Compound & Space group & Method & Result \\
\hline
monoclinic Mg$_2$IrGe$_2$ & C2/m, #12 & r²SCAN & Ir–Ge nearest-neighbor distance 2.44 Å; Mg–Ge nearest-neighbor distance 2.75 Å; Mg–Ir nearest-neighbor distance 2.76 Å \\
tetragonal BaSrZn$_2$F$_8$ & I$\bar{4}$, #82 & r²SCAN & Zn–F nearest-neighbor distance 1.91 Å; Sr–F nearest-neighbor distance 2.50 Å; Ba–F nearest-neighbor distance 2.63 Å \\
SrCoTeO5 & C2/c & r2SCAN+U & Te–O nearest-neighbor distance 1.91 Å; Co–O nearest-neighbor distance 1.95 Å; Sr–O nearest-neighbor distance 2.53 Å \\
triclinic Dy$_5$V$_2$O$_{12}$ & P$\bar{1}$, #2 & r2SCAN+U & V–O nearest-neighbor distance 1.79 Å; Dy–O nearest-neighbor distance 2.27 Å \\
Pa2Sn2Se7 & Imm2 & r2SCAN+rVV10 & Sn–Se nearest-neighbor distance 2.73 Å; Pa–Se nearest-neighbor distance 2.81 Å \\
tetragonal Ca$_3$LaTe$_4$ & I4/mmm, #139 & r2SCAN+rVV10 & Ca–Te nearest-neighbor distance 3.14 Å; La–Te nearest-neighbor distance 3.19 Å \\
orthorhombic LaSiP & Cmcm, #63 & r²SCAN & Si–P nearest-neighbor distance 2.18 Å; La–P nearest-neighbor distance 3.05 Å \\
monoclinic Ca$_4$PAt$_5$ & C2/m, #12 & r2SCAN+rVV10 & Ca–P nearest-neighbor distance 2.85 Å; Ca–At nearest-neighbor distance 3.18 Å \\
cubic Co$_2$Pt$_2$O$_7$ & Fd$\bar{3}$m, #227 & r2SCAN+U & Pt–O nearest-neighbor distance 1.96 Å; Co–O nearest-neighbor distance 2.10 Å \\
monoclinic Nb$_2$MoTe$_6$ & C2/m, #12 & r2SCAN+rVV10 & Nb–Te nearest-neighbor distance 2.65 Å; Mo–Te nearest-neighbor distance 2.80 Å \\
rhombohedral PbNi$_2$ScO$_6$ & R3, #146 & r2SCAN+U & Ni–O nearest-neighbor distance 2.00 Å; Sc–O nearest-neighbor distance 2.07 Å; Pb–O nearest-neighbor distance 2.13 Å \\
monoclinic Y$_6$SiS$_5$ & C2/m, #12 & r²SCAN & Y–Si nearest-neighbor distance 2.76 Å; Y–S nearest-neighbor distance 2.79 Å \\
AcRhSiN & P4/nmm & r²SCAN & Si–N nearest-neighbor distance 1.77 Å; Rh–Si nearest-neighbor distance 2.38 Å; Ac–N nearest-neighbor distance 2.59 Å \\
monoclinic Cs$_2$Ba$_3$Cu$_2$Sb$_2$S$_{10}$ & C2/m, #12 & r2SCAN+rVV10 & S–S nearest-neighbor distance 2.15 Å; Cu–S nearest-neighbor distance 2.26 Å; Sb–S nearest-neighbor distance 2.43 Å; Ba–S nearest-neighbor distance 3.20 Å; Cs–S nearest-neighbor distance 3.48 Å \\
hexagonal YZrNi$_8$B$_2$ & P6/mmm, #191 & r²SCAN & Ni–B nearest-neighbor distance 2.01 Å; Ni–Ni nearest-neighbor distance 2.44 Å; Y–Ni nearest-neighbor distance 2.81 Å; Zr–B nearest-neighbor distance 2.81 Å \\
orthorhombic Hf$_3$Zn$_{11}$ & Immm, #71 & r²SCAN & Zn–Zn nearest-neighbor distance 2.40 Å; Hf–Zn nearest-neighbor distance 2.88 Å \\
CsYCd2Br8 & C2/m & r2SCAN+rVV10 & Cd–Br nearest-neighbor distance 2.51 Å; Y–Br nearest-neighbor distance 2.78 Å; Cs–Br nearest-neighbor distance 3.65 Å \\
Fr2PtSe2 & Immm & r2SCAN+rVV10 & Pt–Se nearest-neighbor distance 2.50 Å; Fr–Se nearest-neighbor distance 3.68 Å \\
orthorhombic Ba$_2$Au & Pbca, #61 & r²SCAN & Ba–Au nearest-neighbor distance 3.26 Å \\
monoclinic Ca$_2$PdAu & P2$_1$/m, #11 & r²SCAN & Pd–Au nearest-neighbor distance 2.81 Å; Ca–Pd nearest-neighbor distance 3.06 Å \\
cubic Y$_{12}$Co$_6$Pd & Im$\bar{3}$, #204 & r²SCAN & Co–Co nearest-neighbor distance 2.16 Å; Y–Co nearest-neighbor distance 2.69 Å; Y–Pd nearest-neighbor distance 3.43 Å \\
rhombohedral Y$_2$Ru$_3$Al & R$\bar{3}$m, #166 & r²SCAN & Ru–Al nearest-neighbor distance 2.63 Å; Y–Ru nearest-neighbor distance 3.08 Å \\
Cr2VTe4 & Cm & r²SCAN & V–Te nearest-neighbor distance 2.71 Å; Cr–Te nearest-neighbor distance 2.72 Å \\
monoclinic Sc$_6$SnSi$_2$Se$_3$ & C2/m, #12 & r²SCAN & Sc–Si nearest-neighbor distance 2.69 Å; Sc–Se nearest-neighbor distance 2.72 Å; Sc–Sn nearest-neighbor distance 2.84 Å \\